formula & case & method & result \\
\hline
iron cluster containing 6 atoms, supported on ruthenium(0001) & lowest-energy 3D or upright configuration & r2SCAN+rVV10 & shortest Fe-Fe distance in the cluster 2.34 Å; shortest distance to a surface Ru atom 2.38 Å; sum of the Bader charges of the cluster atoms 1.39 e; total Hirshfeld spin moment of the cluster 19.8 Bohr magnetons; adhesion energy from a single-point free-cluster reference at the supported geometry (positive if bound) 15.43 eV \\
cluster of 6 Fe atoms on the bare TiN(100) surface & lowest-energy flat-lying configuration & r2SCAN+rVV10 & shortest Fe-Fe distance in the cluster 2.37 Å; shortest distance to a surface N atom 1.93 Å; sum of the Bader charges of the cluster atoms 0.43 e; total Hirshfeld spin moment of the cluster 18.6 Bohr magnetons; adhesion energy from a single-point free-cluster reference at the supported geometry (positive if bound) 10.58 eV \\
a 5-atom Fe cluster on monolayer WSe2 & lowest heaped or upright form & r2SCAN+rVV10 & shortest Fe-Fe distance in the cluster 2.31 Å; shortest distance to a surface Se atom 2.43 Å; sum of the Bader charges of the cluster atoms 0.77 e; total Hirshfeld spin moment of the cluster 15.8 Bohr magnetons; adhesion energy from a single-point free-cluster reference at the supported geometry (positive if bound) 2.09 eV \\
adsorbed iron cluster of 4 atoms on single-layer MoS₂ & lowest-energy 3D or upright configuration & r2SCAN+rVV10 & shortest Fe-Fe distance in the cluster 2.34 Å; shortest distance to a surface S atom 2.17 Å; sum of the Bader charges of the cluster atoms 1.63 e; total Hirshfeld spin moment of the cluster 11.2 Bohr magnetons; adhesion energy from a single-point free-cluster reference at the supported geometry (positive if bound) 3.53 eV \\